First-principles data

[r²SCAN] Al4IrLaRh2 (R-3m): DOS(E_F) = 0.35 per eV per atom
[r²SCAN] Mg4Pd3Pt2 (P-3m1): DOS(E_F) = 0.29 per eV per atom
[r²SCAN] Ca2LaAu3 (Cmmm): DOS(E_F) = 0.59 per eV per atom
[r²SCAN] Cu3Mn (Pmmn): DOS(E_F) = 0.34 per eV per atom
[r²SCAN] B3Cr3Pd (Cmcm): DOS(E_F) = 0.35 per eV per atom
[r²SCAN] B31 rhodium germanide: DOS(E_F) = 0.46 per eV per atom
[r²SCAN] Sc2TiZn6 (P6/mmm): DOS(E_F) = 0.53 per eV per atom
[r²SCAN] B4UW (Cmmm): DOS(E_F) = 0.38 per eV per atom